DFT results

Na4Ba2SrAs4 in Immm
functional: r2SCAN+rVV10
⟨V_Bader⟩(Na): 9.5 Å³
⟨V_Bader⟩(Ba): 29.4 Å³
⟨V_Bader⟩(Sr): 22.6 Å³
⟨V_Bader⟩(As): 43.4 Å³

CrB-type YGe in Cmcm
functional: r2SCAN
ħω_p (intraband, unscreened): 3.86 eV
minimum principal-axis bare plasma energy ħω_p,min: 1.99 eV
lowest plasmon energy: 15.13 eV
solar absorptance α_s (opaque): 52 %
luminous transmittance of a 10 nm thick film: 31 %
bandwidth of hyperbolic dispersion: 0.46 eV